First-principles data

Task: estimate the PET-MAD-S 1.6 (machine-learned potential) result for Bi2Tl2Ca (I4/mmm).
Answer: mean atomic volume 33.6 Å³ per atom

Q: What does PBEsol give for Co2IrW (Cmcm)?
A: The total magnetic moment per atom is 0.13 μB per atom.

Q: What does M08-SO give for N-niobium(V) oxide (-3.6% (001) biaxial strain)?
A: The calculated minimum vertical band gap is 6.962 eV.
As measured, unstrained Nb2O5 (orthorhombic, Pbam) has a band gap of 3.5 eV.

Task: estimate the HSE06 result for GaCuTeS (Cc) (-2% (001) biaxial strain).
Answer: d_max from Cu to its first coordination shell 2.590 angstrom and lattice strain perpendicular to the (001) planes 2.289 %

Q: What does PET-OMat-S (machine-learned potential) give for CuTiZr (Cmmm) (remark: without LO-TO splitting)?
A: The highest-frequency Γ mode without LO–TO splitting is 243 cm⁻¹.

Task: estimate the SOGGA result for Pb2GeTe3 (Immm).
Answer: mean atomic volume 30.2 Å³ per atom

Task: estimate the HSE06+D3(BJ) result for C23H11F5O2S2 (P-1).
Answer: calculated minimum vertical band gap 2.217 eV

Task: estimate the r2SCAN result for SrCa7Ni4 (P1) (+4.5% biaxial strain in the (100) plane).
Answer: mean atomic volume 31.7 Å³ per atom

Task: estimate the PET-OMat-S (machine-learned potential) result for Pd3CrAs2 (Ibam).
Answer: formation energy -0.25 eV atom⁻¹

Task: estimate the r2SCAN result for Fe7Rh (Fm-3m).
Answer: electronic DOS in a window of about ±0.2 eV centered on the Fermi energy 0.800 states/eV per atom, spin polarization ratio near the Fermi energy -63.21 % and largest on-site spin moment 3.016 Bohr magnetons

Task: estimate the MS-B86bl result for InTe2 (P63/mmc) (remark: doubtful: it includes the strain energy of another functional's geometry).
Answer: formation energy -0.04 eV atom⁻¹

Task: estimate the r2SCAN result for diiron silicide (P-3m1) (remark: doubtful).
Answer: total magnetic moment per atom 0.66 μB per atom